Task: estimate the DFT-r2SCAN result for Ga3FeSr [Pm-3m, no. 221].
Answer: maximum spin moment within an atomic sphere 1.89 Bohr magnetons

Task: estimate the r2SCAN+rVV10 result for C9H11NOS [P-1, no. 2].
Answer: effective mass of holes at 8° to the bc-plane normal 5.7 m_e, effective mass of holes at an angle of 19° to [01−1] 8.1 m_e and effective mass of holes at an angle of 8° to [011] 11 m_e

Task: estimate the DFT-r2SCAN result for Sn3Co2La3 [C2/m, no. 12].
Answer: unsigned on-site spin magnetic moment (Co, w/ SOC) 0.56 Bohr magnetons

Q: What does DFT-r2SCAN give for WMgEuSrO6 [F-43m, no. 216]?
A: The ΔE_hull is 16 meV/atom, the cohesion energy is 6.07 eV/atom, the volumetric mass density is 7.34 g/cc and the formation enthalpy with spin-orbit coupling is -2.991 eV/atom.

Task: estimate the DFT-r2SCAN result for SnNi2Y5 [I4/mcm, no. 140].
Answer: magnetic polarization J 0.019 T and spin polarization ratio at the Fermi level -12 %

Q: What does DFT-HSE06 give for La4SiTeS2 [P2/m, no. 10]?
A: The calculated band gap with SOC is 0.00 eV.

Task: estimate the DFT-r2SCAN result for Au4InSi [P-1].
Answer: average Bader volume of Au 21.8 Å^3, average Bader volume of In 18.1 Å^3 and average Bader volume of Si 12.3 Å^3

Q: What does DFT-r2SCAN give for DyTiGe [P4/nmm]?
A: The NN Ti–Ge separation is 2.75 angstrom and the NN Dy–Ge separation is 2.97 angstrom.